First-principles data

| Crystal | Case | Functional | Remark | Result |
|---|---|---|---|---|
| Ba–Pt pair (neutral atoms, isolated) | classical trajectories on the repulsive branch of the lowest potential curve found, at the stated c.m. energy | scalar-relativistic r2SCAN | not checked against measurements | momentum-transfer cross section (at 100 eV) 5.60 Å²; momentum-transfer cross section (at 300 eV) 3.82 Å²; momentum-transfer cross section (at 1000 eV) 2.27 Å²; momentum-transfer cross section (at 3000 eV) 1.28 Å² |
| C–Re pair (neutral atoms, isolated) | classical trajectories on the repulsive branch of the lowest potential curve found, at the stated c.m. energy | scalar-relativistic Hartree-Fock | not checked against measurements | momentum-transfer cross section (at 100 eV) 2.62 Å²; momentum-transfer cross section (at 300 eV) 1.60 Å²; momentum-transfer cross section (at 1000 eV) 0.796 Å²; momentum-transfer cross section (at 3000 eV) 0.373 Å² |
| B–Rb pair (neutral atoms, isolated) | classical trajectories on the repulsive branch of the lowest potential curve found, at the stated c.m. energy | scalar-relativistic Hartree-Fock | not checked against measurements | momentum-transfer cross section (at 100 eV) 2.60 Å²; momentum-transfer cross section (at 300 eV) 1.36 Å²; momentum-transfer cross section (at 1000 eV) 0.585 Å²; momentum-transfer cross section (at 3000 eV) 0.236 Å² |
| isolated neutral S–S diatomic system | classical trajectories on the repulsive branch of the lowest potential curve found, at the stated c.m. energy | scalar-relativistic PBE0 | not checked against measurements | momentum-transfer cross section (at 100 eV) 3.17 Å²; momentum-transfer cross section (at 300 eV) 1.76 Å²; momentum-transfer cross section (at 1000 eV) 0.773 Å²; momentum-transfer cross section (at 3000 eV) 0.327 Å² |
| Li–Te pair (neutral atoms, isolated) | classical trajectories on the repulsive branch of the lowest potential curve found, at the stated c.m. energy | scalar-relativistic Hartree-Fock | not checked against measurements | momentum-transfer cross section (at 100 eV) 2.31 Å²; momentum-transfer cross section (at 300 eV) 1.22 Å²; momentum-transfer cross section (at 1000 eV) 0.504 Å²; momentum-transfer cross section (at 3000 eV) 0.200 Å² |
| Sr–Au pair (neutral atoms, isolated) | classical trajectories on the repulsive branch of the lowest potential curve found, at the stated c.m. energy | scalar-relativistic LDA | not checked against measurements | momentum-transfer cross section (at 100 eV) 5.14 Å²; momentum-transfer cross section (at 300 eV) 3.37 Å²; momentum-transfer cross section (at 1000 eV) 1.96 Å²; momentum-transfer cross section (at 3000 eV) 1.08 Å² |
| an isolated pair of neutral La and Lu atoms | lowest electronic state found, classical scattering by the repulsive part of the potential, by centre-of-mass energy | scalar-relativistic Hartree-Fock | not checked against measurements | momentum-transfer cross section (at 100 eV) 5.86 Å²; momentum-transfer cross section (at 300 eV) 3.73 Å²; momentum-transfer cross section (at 1000 eV) 2.11 Å²; momentum-transfer cross section (at 3000 eV) 1.19 Å² |
| Cl–Ru pair (neutral atoms, isolated) | classical trajectories on the repulsive branch of the lowest potential curve found, at the stated c.m. energy | scalar-relativistic PBE0 | not checked against measurements | momentum-transfer cross section (at 100 eV) 3.72 Å²; momentum-transfer cross section (at 300 eV) 2.35 Å²; momentum-transfer cross section (at 1000 eV) 1.24 Å²; momentum-transfer cross section (at 3000 eV) 0.601 Å² |
| an isolated pair of neutral Cu and Zr atoms | lowest electronic state found, classical scattering by the repulsive part of the potential, by centre-of-mass energy | scalar-relativistic ωB97M-V | not checked against measurements | momentum-transfer cross section (at 100 eV) 3.84 Å²; momentum-transfer cross section (at 300 eV) 2.42 Å²; momentum-transfer cross section (at 1000 eV) 1.38 Å²; momentum-transfer cross section (at 3000 eV) 0.734 Å² |
| Fe–Re pair (neutral atoms, isolated) | classical trajectories on the repulsive branch of the lowest potential curve found, at the stated c.m. energy | scalar-relativistic CCSD(T) | not checked against measurements; less sure, as one determinant describes the pair poorly | momentum-transfer cross section (at 100 eV) 3.91 Å² |
| Xe–Au pair (neutral atoms, isolated) | classical trajectories on the repulsive branch of the lowest potential curve found, at the stated c.m. energy | scalar-relativistic PBE0 | not checked against measurements | momentum-transfer cross section (at 100 eV) 5.89 Å²; momentum-transfer cross section (at 300 eV) 3.92 Å²; momentum-transfer cross section (at 1000 eV) 2.30 Å²; momentum-transfer cross section (at 3000 eV) 1.28 Å² |
| Cu–Ir pair (neutral atoms, isolated) | classical trajectories on the repulsive branch of the lowest potential curve found, at the stated c.m. energy | scalar-relativistic ωB97M-V | not checked against measurements | momentum-transfer cross section (at 100 eV) 4.27 Å²; momentum-transfer cross section (at 300 eV) 2.79 Å²; momentum-transfer cross section (at 1000 eV) 1.61 Å²; momentum-transfer cross section (at 3000 eV) 0.915 Å² |
| isolated neutral Be–Be diatomic system | classical trajectories on the repulsive branch of the lowest potential curve found, at the stated c.m. energy | scalar-relativistic ωB97M-V | not checked against measurements | momentum-transfer cross section (at 100 eV) 0.817 Å²; momentum-transfer cross section (at 300 eV) 0.326 Å²; momentum-transfer cross section (at 1000 eV) 0.0939 Å²; momentum-transfer cross section (at 3000 eV) 0.0228 Å² |
| Na–Al pair (neutral atoms, isolated) | classical trajectories on the repulsive branch of the lowest potential curve found, at the stated c.m. energy | scalar-relativistic ωB97M-V | not checked against measurements | momentum-transfer cross section (at 100 eV) 2.32 Å²; momentum-transfer cross section (at 300 eV) 1.31 Å²; momentum-transfer cross section (at 1000 eV) 0.529 Å²; momentum-transfer cross section (at 3000 eV) 0.210 Å² |
| an isolated pair of neutral H and Ru atoms | lowest electronic state found, classical scattering by the repulsive part of the potential, by centre-of-mass energy | scalar-relativistic PBE0 | not checked against measurements | momentum-transfer cross section (at 100 eV) 1.05 Å²; momentum-transfer cross section (at 300 eV) 0.512 Å²; momentum-transfer cross section (at 1000 eV) 0.179 Å²; momentum-transfer cross section (at 3000 eV) 0.0566 Å² |
| Kr–Ir pair (neutral atoms, isolated) | classical trajectories on the repulsive branch of the lowest potential curve found, at the stated c.m. energy | scalar-relativistic PBE0 | not checked against measurements | momentum-transfer cross section (at 100 eV) 4.95 Å²; momentum-transfer cross section (at 300 eV) 3.25 Å²; momentum-transfer cross section (at 1000 eV) 1.85 Å²; momentum-transfer cross section (at 3000 eV) 1.02 Å² |
| Ca–Co pair (neutral atoms, isolated) | classical trajectories on the repulsive branch of the lowest potential curve found, at the stated c.m. energy | scalar-relativistic r2SCAN | not checked against measurements | momentum-transfer cross section (at 100 eV) 2.92 Å²; momentum-transfer cross section (at 300 eV) 1.80 Å²; momentum-transfer cross section (at 1000 eV) 0.986 Å²; momentum-transfer cross section (at 3000 eV) 0.483 Å² |
| Co–Re pair (neutral atoms, isolated) | classical trajectories on the repulsive branch of the lowest potential curve found, at the stated c.m. energy | scalar-relativistic LDA | not checked against measurements | momentum-transfer cross section (at 100 eV) 3.88 Å²; momentum-transfer cross section (at 300 eV) 2.61 Å²; momentum-transfer cross section (at 1000 eV) 1.55 Å²; momentum-transfer cross section (at 3000 eV) 0.873 Å² |
| Be–Ti pair (neutral atoms, isolated) | classical trajectories on the repulsive branch of the lowest potential curve found, at the stated c.m. energy | scalar-relativistic PBE0 | not checked against measurements | momentum-transfer cross section (at 100 eV) 1.76 Å²; momentum-transfer cross section (at 300 eV) 0.900 Å²; momentum-transfer cross section (at 1000 eV) 0.359 Å²; momentum-transfer cross section (at 3000 eV) 0.135 Å² |
| Br–Rh pair (neutral atoms, isolated) | classical trajectories on the repulsive branch of the lowest potential curve found, at the stated c.m. energy | scalar-relativistic LDA | not checked against measurements | momentum-transfer cross section (at 100 eV) 4.44 Å²; momentum-transfer cross section (at 300 eV) 2.93 Å²; momentum-transfer cross section (at 1000 eV) 1.62 Å²; momentum-transfer cross section (at 3000 eV) 0.849 Å² |
| Ge–Ba pair (neutral atoms, isolated) | classical trajectories on the repulsive branch of the lowest potential curve found, at the stated c.m. energy | scalar-relativistic PBE0 | not checked against measurements | momentum-transfer cross section (at 100 eV) 5.10 Å²; momentum-transfer cross section (at 300 eV) 3.12 Å²; momentum-transfer cross section (at 1000 eV) 1.72 Å²; momentum-transfer cross section (at 3000 eV) 0.900 Å² |
| an isolated pair of neutral Os and Bi atoms | lowest electronic state found, classical scattering by the repulsive part of the potential, by centre-of-mass energy | scalar-relativistic r2SCAN | not checked against measurements | momentum-transfer cross section (at 100 eV) 6.10 Å²; momentum-transfer cross section (at 300 eV) 4.05 Å²; momentum-transfer cross section (at 1000 eV) 2.38 Å²; momentum-transfer cross section (at 3000 eV) 1.38 Å² |
| V–Ge pair (neutral atoms, isolated) | classical trajectories on the repulsive branch of the lowest potential curve found, at the stated c.m. energy | scalar-relativistic MP2 | not checked against measurements; less sure, as one determinant describes the pair poorly | momentum-transfer cross section (at 100 eV) 3.65 Å²; momentum-transfer cross section (at 300 eV) 2.22 Å²; momentum-transfer cross section (at 1000 eV) 1.12 Å²; momentum-transfer cross section (at 3000 eV) 0.574 Å² |
| Cl–Ir pair (neutral atoms, isolated) | classical trajectories on the repulsive branch of the lowest potential curve found, at the stated c.m. energy | scalar-relativistic Hartree-Fock | not checked against measurements | momentum-transfer cross section (at 100 eV) 4.10 Å²; momentum-transfer cross section (at 300 eV) 2.60 Å²; momentum-transfer cross section (at 1000 eV) 1.42 Å²; momentum-transfer cross section (at 3000 eV) 0.727 Å² |